r2SCAN gives MnSrOSe (P21/m, #11) (T = 300 K) a wavenumber below which modes carry 50% of the heat in a polycrystal with 100 nm grains of 57 1/cm and a wavenumber below which modes carry 90% of the heat in a polycrystal with 100 nm grains of 135 1/cm.

r2SCAN+U predicts that TaVO4 (P21/c) (at 600 K) has a κ_lat of 5.4 W m⁻¹ K⁻¹, an isotopically pure lattice thermal conductivity of 5.4 W m⁻¹ K⁻¹, a phonon thermal conductivity for a grain size of 100 nm of 4.7 W m⁻¹ K⁻¹, a phonon thermal diffusivity Dph of 1.6 mm²/s, a volumetric specific heat at constant volume of 3.43 MJ/(m³ K) and a heat-capacity-weighted anharmonic linewidth (% of frequency) of 4.7.